{"compound": "La2Rh5SnB2", "space_group": "P4/mbm, no. 127", "method": "DFT (r2SCAN)", "ΔH_f [eV/atom]": -0.7}
{"compound": "Cs3HSe2O8", "space_group": "C2/c", "method": "DFT (r2SCAN)", "5p orbital population per Cs atom (occupied states)": 6.0, "centroid of the occupied Cs 5p PDOS (E_VBM = 0) [eV]": -5.52, "1s orbital population per H atom (occupied states)": 0.4, "centroid of the occupied H 1s PDOS (E_VBM = 0) [eV]": -6.93, "4p orbital population per Se atom (occupied states)": 1.4, "centroid of the occupied Se 4p PDOS (E_VBM = 0) [eV]": -4.72}
{"compound": "ordered Pd3Ga0.5Al0.5", "space_group": "Cmmm, no. 65", "method": "DFT (r2SCAN)", "colour parameter L*": 81, "a*": 0.00, "colour coordinate b*": 4, "C*_ab": 4}
{"compound": "C13H17NO3", "space_group": "Cc", "method": "r2SCAN+rVV10 shifted to the HSE06 gap", "zero-frequency electronic refractive index": 1.65, "optical dielectric constant": 2.72, "real refractive index (589 nm)": 1.68, "long-wavelength refractive-index anisotropy": 0.178, "birefringence value (Δn) at λ = 589 nm": 0.195, "Abbe number": 37}
{"compound": "Cu2C3N3H5I2", "space_group": "P-1", "method": "r2SCAN+rVV10", "valence-band separation E_v1 − E_v2 [eV]": 0.06}
{"compound": "Rb4CdCl6", "space_group": "R-3c", "method": "r2SCAN+rVV10 shifted to the HSE06 gap", "photon energy at which the direct absorption coefficient reaches 1 μm⁻¹ [eV]": 5.71, "calculated absorption onset relative to the band gap [eV]": 0.25, "photon energy at which the direct absorption coefficient reaches 10 μm⁻¹ [eV]": 6.17, "absorption coefficient at 589 nm from direct transitions [per μm]": 0.00, "ideal PCE at 0.5 μm absorber thickness (direct transitions only) [%]": 0.0}
{"compound": "NaBiCu2O4", "space_group": "P4/nmm, no. 129", "method": "DFT (r2SCAN)", "electron DOS effective mass [mₑ]": 4.4, "N_C (300 K) [per cm³]": 2.3e+20, "energy separation to the next conduction band of the same spin [eV]": 0.00, "hole effective mass m_p* [mₑ]": 0.72, "valence band DOS mass [mₑ]": 2.7, "effective density of states in the valence band at room temperature [per cm³]": 1.1e+20}
{"compound": "C11H18N2O2", "space_group": "P-1, no. 2", "method": "r2SCAN+rVV10", "energy above the convex hull [meV atom⁻¹]": 93, "cohesive energy [eV/atom]": 4.58, "ρ [g/cm^3]": 1.34}